Calculated properties

When SiCl2CH3 adsorbed on Ni/Si-terminated NiSi(010) (axes b < a < c) is calculated with rev-vdW-DF2, the nearest-neighbor distance from adsorbate Si to surface Si is 2.35 Å, the d(Cl_ads–Ni_surf), shortest is 2.53 Å, the length of the C–H bond in the adsorbed state is 1.10 Å, the length of the C–Si bond in the adsorbed state is 1.86 Å and the longest Si-Cl bond length in the adsorbate is 2.14 Å.
When a regular C–C bond carrying 2 additional H atoms, near the interface of SiO2 on the polar faces of SiC (4H), structural model 4 (interface 1 (SiO2 on the silicon face, (0001), of 4H-SiC), 1.1 Å into the 4H-SiC) is calculated with HISS (remark: one site in one model; not checked against measurements), the binding energy of 2 H relative to free atoms (positive = bound), in charge state -1 before and after is 4.58 eV.
When a (001)-oriented rock-salt MgO/ZnO superlattice (alternating 2 and 2 cation layers, stress-free, space group P4/nmm) is calculated with DD-PBE0 on r2SCAN+rVV10 geometries (remark: not checked against measurements), the calculated electronic band gap is 4.59 eV.
We ran LDA on r2SCAN+rVV10 geometries on a shorted capacitor of wurtzite Ga0.67Sc0.33N (0001) between Rh-ended RhAl(001) electrodes (8 cation planes thick, ordered alloy with zigzag chains of the rarer cation, CsCl-type RhAl strained to fit the film, abrupt single-domain model) (remark: the same calculation in HSE06 missed its lab check) and found that its electron Schottky barrier height with polarization pointing away from the interface is 2.00 eV, its Schottky barrier for electrons Φ_Bn (P toward the contact) is 1.54 eV, its φ_Bp at the interface where P points from the electrode into the film is 1.07 eV and its hole barrier height for polarization directed toward the interface is 1.53 eV.
When a nitrogen atom occupying an oxygen lattice site (N_O) in HfO2 [Pca21] (O site surrounded by 3 Hf atoms averaging 2.10 Å away, m_tot(q = +2) = 1 μB, m_tot(q = +1) = 0 μB, q = +1 not in its ground-state configuration) is calculated with r²SCAN (remark: such values missed their lab check), the emission linewidth at 0 K for electron capture by the +2 charge state is 0.53 eV.
We ran r²SCAN on an N dangling bond (backed by two Ga and one Al) near the interface of Si3N4 on the polar faces of Al0.25Ga0.75N (0.9 Å into the Al0.25Ga0.75N from interface 2, the N face, (000-1), of Al0.25Ga0.75N against Si3N4, total charge 0, reaction: N-H + H′2 → N-H′ + HH′) (remark: one path at one site in one model; only H's modes are counted; not checked against measurements) and found that its zero-point energy contribution to the forward reaction barrier for hydrogen (¹H) is -0.083 eV, its ZPE(TS) − ZPE(initial state), D isotope is -0.059 eV, its ZPE correction to the reverse activation energy (H) is -0.084 eV, its ΔE_ZPE,rev (D) is -0.059 eV, its ZPE(final state) − ZPE(initial state), H isotope is 0.001 eV and its ΔE_ZPE (reaction, D) is 0.001 eV.
When one Cs atom on free-standing monolayer 1T-HfSe2 with one Se vacancy in the upper face is calculated with RPBE on r2SCAN+rVV10 geometries (remark: the same calculation in r2SCAN+rVV10 missed its lab check; may not be converged), the energy at the penetration transition state, referenced to the free atom is 3.62 eV and the transition-state energy for passing through the sheet, relative to an adatom on the pristine sheet is 5.94 eV.
We ran RPBE on rescaled r2SCAN geometries on a suspended (100)-oriented film, 0.22 nm in thickness, of TaC [Fm-3m] (conduction along [011] at 300 K, thickness of 1 atomic plane) (remark: not checked against measurements) and found that its conductance per unit width in the ballistic limit is 1.75 G₀/nm, its area-normalized ballistic conductance is 0.603 ×10¹⁵ S/m², its per-area ballistic conductance ratio (G/A)/(G/A)_bulk is 0.570, its (σ/τ)/(σ/τ)_bulk at equal constant τ is 0.307 and its majority-spin ballistic conductance fraction G_maj/(G_maj + G_min) is 90 %.